Computed values

Q: What does r²SCAN+rVV10 give for Sn(NMe2)4 adsorbed on hydroxylated monoclinic HfO2(-111), with 2.3 terminal OH and 2.3 bridging OH per nm² (coverage 0.76 per nm², intact) (remark: at best metastable, as a reacted form is lower in r2SCAN+rVV10)?
A: The E_def(surface) is 1.07 eV, the adsorbate distortion energy is 1.43 eV, the interaction energy of adsorbate and substrate frozen in their adsorbed geometries is -4.89 eV and the E_ads,nl (nonlocal dispersion part of the adsorption energy) is -1.10 eV.

Task: estimate the r²SCAN+rVV10 result for NH3 on α-cristobalite SiO2(101) with 4.9 NH2/nm² (coverage 0.61 per nm², intact) (remark: the surface is metastable, as it has a lower form).
Answer: E_def(surface) 0.02 eV, adsorbate distortion energy 0.00 eV, interaction energy of adsorbate and substrate frozen in their adsorbed geometries -0.44 eV, E_ads,nl (nonlocal dispersion part of the adsorption energy) -0.11 eV, ΔZPVE upon adsorption 0.06 eV and maximum harmonic frequency of the adsorbate 3571 cm-1

Task: estimate the r²SCAN+rVV10 result for SF6 on beta-Si3N4 (0001) having 6.0 OH/nm² plus 6.0 NH/nm² (coverage 0.67 per nm², intact) (remark: the surface is metastable, as it has a lower form).
Answer: E_def(surface) 0.00 eV, adsorbate distortion energy 0.01 eV, interaction energy of adsorbate and substrate frozen in their adsorbed geometries -0.31 eV and E_ads,nl (nonlocal dispersion part of the adsorption energy) -0.23 eV

Task: estimate the r²SCAN+rVV10 result for iPrOH adsorbed on Si(110), with one H on each top Si atom (coverage 0.80 per nm², intact).
Answer: E_def(surface) 0.01 eV, adsorbate distortion energy 0.00 eV, interaction energy of adsorbate and substrate frozen in their adsorbed geometries -0.31 eV and E_ads,nl (nonlocal dispersion part of the adsorption energy) -0.18 eV

Q: What does r²SCAN+rVV10 give for the clean Cu(111) surface with adsorbed ethanol (coverage 1.14 per nm², intact)?
A: The E_def(surface) is 0.04 eV, the adsorbate distortion energy is 0.02 eV, the interaction energy of adsorbate and substrate frozen in their adsorbed geometries is -0.71 eV and the E_ads,nl (nonlocal dispersion part of the adsorption energy) is -0.27 eV.

Task: estimate the r²SCAN+rVV10 result for atomic S adsorbed on fluorinated α-Al2O3(0001), with 15.3 bridging F per nm² (coverage 0.73 per nm²).
Answer: E_def(surface) 0.00 eV, interaction energy of adsorbate and substrate frozen in their adsorbed geometries -0.13 eV, E_ads,nl (nonlocal dispersion part of the adsorption energy) -0.09 eV and ΔZPVE upon adsorption 0.01 eV

Task: estimate the r²SCAN+rVV10 result for SiMe3Cl adsorbed on hydroxylated anatase TiO2(001), with 4.7 terminal OH per nm² (coverage 0.78 per nm², intact) (remark: the real surface's reconstruction is left out).
Answer: E_def(surface) 0.02 eV, adsorbate distortion energy 0.03 eV, interaction energy of adsorbate and substrate frozen in their adsorbed geometries -0.64 eV and E_ads,nl (nonlocal dispersion part of the adsorption energy) -0.31 eV

Task: estimate the r²SCAN+rVV10 result for EtCOOH adsorbed on bare TiN(100) (coverage 0.86 per nm², intact) (remark: at best metastable, as a reacted form is lower in r2SCAN+rVV10).
Answer: E_def(surface) 0.13 eV, adsorbate distortion energy 0.23 eV, interaction energy of adsorbate and substrate frozen in their adsorbed geometries -1.59 eV and E_ads,nl (nonlocal dispersion part of the adsorption energy) -0.29 eV